LDA+SOC gives Au$_2$CdI$_4$ [No. 121] (remark: without LO-TO splitting) a highest-frequency Γ mode without LO–TO splitting of 150 cm-1.
evGW0@PBEsol gives SnPS$_3$ [No. 148] (uniaxially strained by -1% along [11$\bar{2}$0]) a calculated direct band gap of 2.543 eV.
HSE06 gives Zr$_5$Zn [No. 189] (+2.25% [1$\bar{1}$00]/[11$\bar{2}$0] shear strain) a lowest ω$_{opt}$(Γ) (< 0 if imaginary) of 64.27 cm-1.
r²SCAN gives ZnY$_2$ScN [No. 123] a D(E) averaged from about 0.2 eV below to about 0.2 eV above E$_F$ of 0.627 states/eV per atom, an isotropically averaged Drude plasma energy of 2.125 eV, an in-plane Drude plasma frequency of 1.963 eV, an unscreened plasma frequency along c of 2.417 eV, a ρ$_{0λ}$ averaged over transport directions of 25.02 10⁻¹⁶ Ω m² and a basal-plane ρλ of 29.29 10⁻¹⁶ Ω m².
B3LYP gives barium selenide (BaSe) [No. 225] (with the lattice vectors of PbSe) a calculated direct band gap of 2.709 eV. Experimentally, unstrained BaSe (phase not stated) has a smallest direct gap of 3.66 eV (2 K, at X).
PET-OMat-S (machine-learned potential) gives In$_7$P$_5$As$_2$ [No. 160] (remark: without LO-TO splitting) a highest-frequency Γ mode without LO–TO splitting of 311 cm-1.
HISS gives NbNiB [No. 189] (remark: doubtful: the average over energy may be far from the value at the Fermi level itself, and can even change the other way) a D(E) averaged from about 0.2 eV below to about 0.2 eV above E$_F$ of 0.176 states/eV per atom.
HSE06 predicts that GaAl$_3$N$_2$Bi$_2$ [No. 35] has a calculated energy band gap of 0.00 eV.
PET-OMAD-S (machine-learned potential) predicts that CaAuAs [No. 186] has a C$_{44}$ of 25.43 GPa, a Hill-averaged Poisson ratio of 0.284, a longitudinal wave velocity of the polycrystalline aggregate of 3.645 km/s, a v$_t$ (polycrystal) of 2.003 km/s and a θ$_D$^el of 238.1 K.
v2-sregTM gives BaMn2BiAs [I4mm] (remark: not the ground state) a D(E) averaged from about 0.2 eV below to about 0.2 eV above E$_F$ of 0.575 states/eV per atom, a spin polarization ratio near the Fermi energy of -28.40 % and a largest local spin magnetic moment μ$_{spin}$ of 2.382 μ_B.
r²SCAN gives Mg$_2$CoZn$_3$ [No. 166] a D(E) averaged from about 0.4 eV below to about 0.4 eV above E$_F$ of 0.444 states/eV per atom.
MVS predicts that Ba2CaSnTe4 [P2/m] has a harmonic mean of the directional hole effective masses of 0.680 mₑ.
HSE06 predicts that LiCuIn$_2$Te$_4$ [No. 82] has a calculated energy band gap of 1.58 eV.
r²SCAN predicts that Ba$_2$Ca$_2$Ag$_3$AuBi$_4$ [No. 8] has a D(E) averaged from about 0.4 eV below to about 0.4 eV above E$_F$ of 0.074 states/eV per atom.
r²SCAN gives Be$_2$MgHgSe$_4$ [No. 82] (with the lattice vectors of Be$_2$CdHgSe$_4$) a calculated energy band gap of 2.02 eV.
MACE-MPA-0 (machine-learned potential) gives Ca$_2$ScN$_3$ [No. 71] an average volume per atom of 14.0 A^3/atom.
optB86b-vdW gives Sr$_2$PtPd$_3$ [No. 166] (remark: doubtful: it includes the strain energy of another functional's geometry) a ΔE$_f$ of -0.72 eV atom⁻¹.
PBEsol gives SrGeNb2O8 [C2/m] (-2% biaxial strain in the (001) plane) a strain energy E$_s$ of 4.221 meV per atom and a half-trace of the in-plane stress tensor (compression negative) of -2.244 GPa.
PBEsol gives Sc$_5$FeS$_6$ [No. 162] (remark: not the ground state) a magnetization M of 0.18 Bohr magnetons per atom.
PBEsol gives CaAg$_2$La [No. 225] (with the lattice vectors of CaMg$_2$La) a D(E) averaged from about 0.2 eV below to about 0.2 eV above E$_F$ of 0.929 states/eV per atom, an average Fermi velocity of 3.791 10⁵ m/s, an isotropically averaged Drude plasma energy of 3.968 eV and a ρ$_{0λ}$ averaged over transport directions of 14.20 10⁻¹⁶ Ω m².
PBEsol gives NbNi$_4$Al$_5$ [No. 123] a ρ(300 K) of 12.8 μΩ cm.
SG4 predicts that KAlTe$_2$ [No. 140] has an average volume per atom of 30.9 A^3/atom.
r²SCAN+D3(BJ) predicts that ordered Zr$_{0.5}$Ti$_{2.5}$Te$_2$ [No. 65] has a ΔE$_f$ of -0.65 eV atom⁻¹.
rVV10 gives 1T-manganese diselenide (remark: without LO-TO splitting) a highest-frequency Γ mode without LO–TO splitting of 271 cm-1.